Calculated properties

The oxygen–oxygen complex (Oᵢ–Oᵢ) in monoclinic HfO₂ (defect charge +1, electron spin 1/2, point symmetry ~C1) was studied in DD-PBE0 on HSE06 geometries, where its net spin on all the Hf atoms equals -0.02 electrons and its net spin on all the O atoms equals 1.02 electrons.

Within PBEsol on HSE06 geometries, the vacancy–vacancy complex (V_O–V_Si) in HfSiO₄ (I4₁/amd) (-3 charge state, S = 1/2, symmetry close to Cs) is found to have a net spin on all the Hf atoms of 0.64 electrons, a net spin on all the O atoms of 0.33 electrons and a net spin on all the Si atoms of 0.02 electrons.